Computed values

SnAt$_2$ [P6$_3$mc, hexagonal]
functional: DFT-PBEsol
remark: doubtful: it includes the strain energy of another functional's geometry
E$_f$: -0.56 eV/atom